Simulation summary

## CoIrSb2 (P-3m1, #164)
r2SCAN meta-GGA results
plasma energy: 4.63 eV
Fermi-surface rms average of vF: 5.57 ×10⁵ m/s
product of resistivity and mean free path: 13.3 ×10⁻¹⁶ Ω m²
smallest intraband plasma frequency: 4.13 eV
largest principal plasma frequency: 4.87 eV
product of resistivity and electron mean free path along the most favourable axis: 12.3 ×10⁻¹⁶ Ω m²

## Gd2Co2Br (P-6m2, #187)
r2SCAN meta-GGA results
DOS at the Fermi level: 1.09 per eV per atom

## Ag3RhCl2F6 (C2/m, #12)
r2SCAN meta-GGA results
local magnetic moment on Rh: 0.46 μ_B
local magnetic moment on Cl: 0.10 μ_B

## MgZrZn4 (P6/mmm, #191)
r2SCAN meta-GGA results
colour parameter L*: 76
CIELAB red-green coordinate a*: -1
CIELAB b* (+ yellow, − blue): 5
CIELAB chroma: 5

## La2Co3CuGe4 (P-4m2, #115)
r2SCAN meta-GGA results
d ln μ/d ln V of the magnetic moment μ: 0.72
hydrostatic bulk modulus: 110 GPa

## K8BaTe6 (I-42m)
r2SCAN+rVV10 results
electric field gradient (EFG) Vzz at potassium nuclei: 0.48 ×10²¹ V/m²
quadrupole asymmetry parameter for potassium: 0.47
unsigned quadrupole coupling constant (QCC) of K: 0.697 MHz
position of the highest-frequency peak in the potassium NQR spectrum: 0.361 MHz
electric field gradient (EFG) Vzz at barium nuclei: 9.29 ×10²¹ V/m²
quadrupole asymmetry parameter for barium: 0.00

## Pd7InBi2 (I4/mmm, #139)
r2SCAN meta-GGA results
plasma energy: 4.30 eV
Fermi-surface rms average of vF: 7.05 ×10⁵ m/s
product of resistivity and mean free path: 20.4 ×10⁻¹⁶ Ω m²
smallest intraband plasma frequency: 3.85 eV
largest principal plasma frequency: 5.07 eV
product of resistivity and electron mean free path along the most favourable axis: 15.5 ×10⁻¹⁶ Ω m²

## KGeVTe3 (P21/m)
r2SCAN+rVV10 results
average volume per atom: 30.3 Å³ per atom

## Ba3PtIn (C2/m, #12)
r2SCAN meta-GGA results
average volume per atom: 43.1 Å³ per atom

## Ba4P2O (I4mm, #107)
r2SCAN+rVV10 shifted to the HSE06 gap results
calculated onset–gap separation (E_onset − E_gap): 0.03 eV
absorption threshold for vertical transitions at α = 10 μm⁻¹: 2.41 eV
direct contribution to the absorption coefficient at 589 nm: 7.1 per μm
maximum theoretical PV efficiency for a 0.5-micrometer-thick absorber (direct absorption only): 31.3 %

## SrAu2GeSe2S2 (C2, #5)
r2SCAN+rVV10 results
density of states effective mass for electrons: 0.31 m_e
conduction band effective density of states Nc at 300 K: 4.4e+18 cm⁻³
ΔE to next CB: 1.46 eV
hole effective mass mp*: 0.55 m_e
mh* (DOS): 0.72 m_e
valence band effective density of states Nv at 300 K: 1.5e+19 cm⁻³

## C10H12Br6N4O (Fdd2, #43)
r2SCAN+rVV10 results
density of states effective mass for electrons: 7.3 m_e
conduction band effective density of states Nc at 300 K: 5e+20 cm⁻³
ΔE to next CB: 0.00 eV
hole effective mass mp*: 9.5 m_e
mh* (DOS): 9.5 m_e
valence band effective density of states Nv at 300 K: 7.3e+20 cm⁻³